compound, case, functional, remark, result
"aqueous SiF3-OSiF3 + HF + H3O⁺ reaction (Si–O cleavage, SiO2 cluster model)", "explicit solvation by 3 extra waters, 1 molar etchant in preassociated form, associative channel", LC-ωPBE-D3(BJ)/SMD//B3LYP-D4, "this method missed its lab check; rough, as its top isn't a saddle", "ΔG‡(25 °C, largest rise from reactants or any earlier minimum) 38.6 kJ mol⁻¹; log10 of the Eyring rate constant per bond (s⁻¹) at 25 °C and 1 M preassociated etchant 6.0"
aqueous-phase scission of the germanium–silicon bond in GeH(GeH3)2-SiH3 (a molecular model for SiGe) by the F⁻ ion, "plus 3 explicit H2O, etchant conc. 1 M, proceeding directly with no adduct on a path other than the lowest found", ωB97M-V/C-PCM//B3LYP-D4, "this method missed its lab check; rough, as a constrained structure stands in for a saddle; ωB97M-V's barriers for Ge and SiGe are far above those from measured etch rates", "ΔG‡(25 °C, largest rise from reactants or any earlier minimum) 177.2 kJ mol⁻¹"
aqueous cleavage of the Hf-O bond of Hf(OH)3-OAl(OH)2(H2O) (a cluster model of doped or mixed HfO2) by H2O2 (keeping its O-O bond), "3 additional explicit waters, etchant concentration 1 mol/L, via initial coordination of the entering group to the metal", LC-ωPBE-D3(BJ)/SMD//B3LYP-D4, "this method missed its lab check; the metal has fewer neighbors than in many solids, so may react far more easily than its film; the metal may hold too few waters; ωB97M-V's barriers on metals are below measured ones; forms with a further bridge, which can be much lower, were left out", "ΔG‡(25 °C, largest rise from reactants or any earlier minimum) 49.6 kJ mol⁻¹; log10(k_Eyring/s⁻¹) per bond at 25 °C with 1 mol/L etchant 4.1"
silicon–carbon bond cleavage by the F⁻ ion in water for SiC or SiCO modeled as the cluster Si(OH)3-C(SiH3)3, "3 extra explicit H2O, [etchant] = 1 M, associative alternative to the lowest pathway found", PBE0-D3(BJ)/SMD//B3LYP-D4, this method missed its lab check, "ΔG‡(25 °C, largest rise from reactants or any earlier minimum) 78.5 kJ mol⁻¹"
B–O bond cleavage in B(OH)2-OSi(OH)3 (a borosilicate glass cluster model) by H3PO4 in aqueous solution, "2 extra explicit H2O, [etchant] = 1 M, associative alternative to the lowest pathway found", PBE0-D3(BJ)/SMD//B3LYP-D4, this method missed its lab check, "ΔG‡(25 °C, largest rise from reactants or any earlier minimum) 61.6 kJ mol⁻¹"
"breaking of the Mo-O bond in a cluster model of MoO3, MoO2(OH)-OMoO2OH, on reaction with HBr in the aqueous phase", "pathway with the new ligand coordinating to the metal first, 3 additional explicit waters, preformed etchant complex at 1 mol/L", LC-ωPBE-D3(BJ)/SMD//B3LYP-D4, "this method missed its lab check; the vibrations don't confirm a saddle; the metal has fewer neighbors than in many solids, so may react far more easily than its film; the metal may hold too few waters; ωB97M-V's barriers on metals are below measured ones; forms with a further bridge, which can be much lower, were left out", "ΔG‡(25 °C, largest rise from reactants or any earlier minimum) 50.1 kJ mol⁻¹; log10 of the Eyring rate constant per bond (s⁻¹) at 25 °C and 1 M preassociated etchant 4.0"
reaction of the SiO2 model cluster Si(OSiH3)2F-OSiH3 with two molecules of HF in water that breaks the Si–O bond, "explicit solvation by 3 extra waters, 1 molar etchant in preassociated form, associative channel", PBE0-D3(BJ)/SMD//B3LYP-D4, this method missed its lab check, "ΔG‡(25 °C, largest rise from reactants or any earlier minimum) 65.8 kJ mol⁻¹; log10 of the Eyring rate constant per bond (s⁻¹) at 25 °C and 1 M preassociated etchant 1.3"
the aqueous cleavage of the Si-N bond of Si(OH)3-N(SiH3)2 (a cluster model of silicon nitride) by water, "3 further explicit waters, in pure water, associative path", ωB97M-V/SMD//B3LYP-D4, this method missed its lab check; ωB97M-V's Si-N barriers are far below those from measured etch rates, "ΔG‡(25 °C, largest rise from reactants or any earlier minimum) 102.1 kJ mol⁻¹; log10 of the Eyring rate constant per bond (s⁻¹) in pure water at 25 °C -5.1"
aqueous cleavage of the Si-O bond of Si(C2H5)(OH)2-OSiH3 (a cluster model of a low-k film or a silane's monolayer) by water (helped by H3PO4), "with 3 extra explicit water molecules and 1 M etchant, via an associative route", ωB97M-V/SMD//B3LYP-D4, this method missed its lab check, "ΔG‡(25 °C, largest rise from reactants or any earlier minimum) 100.3 kJ mol⁻¹; log10(k_Eyring/s⁻¹) per bond at 25 °C with 1 mol/L etchant -4.8; common logarithm of the per-bond second-order rate constant k2 in L mol⁻¹ s⁻¹ (Eyring theory, 25 °C, infinite dilution) -4.8"
the aqueous cleavage of the Si-O bond of Si(OSiH3)3-OSiH3 (a cluster model of SiO2) by H3PO4, "3 further explicit waters, etchant at 1 mol/L, associative path", r²SCAN-D4/SMD//B3LYP-D4, this method missed its lab check, "ΔG‡(25 °C, largest rise from reactants or any earlier minimum) 76.7 kJ mol⁻¹; log10(k_Eyring/s⁻¹) per bond at 25 °C with 1 mol/L etchant -0.6"
the aqueous cleavage of the Si-N bond of Si(NH2)2F-NHSiH3 (a cluster model of silicon nitride) by OH⁻, "4 further explicit waters, etchant at 1 mol/L, associative path", PBE0-D3(BJ)/SMD//B3LYP-D4, this method missed its lab check; ωB97M-V's Si-N barriers are far below those from measured etch rates, "ΔG‡(25 °C, largest rise from reactants or any earlier minimum) 52.5 kJ mol⁻¹; log10(k_Eyring/s⁻¹) per bond at 25 °C with 1 mol/L etchant 3.6"
aqueous cleavage of the Si-Si bond of SiH3-SiH3 (a cluster model of silicon) by two HF, "direct reaction with 1 M pre-associated etchant without forming an adduct, 3 extra explicit solvent waters", ωB97M-V/SMD//B3LYP-D4, this method missed its lab check, "ΔG‡(25 °C, largest rise from reactants or any earlier minimum) 118.2 kJ mol⁻¹; log10 of the Eyring rate constant per bond (s⁻¹) at 25 °C and 1 M preassociated etchant -7.9"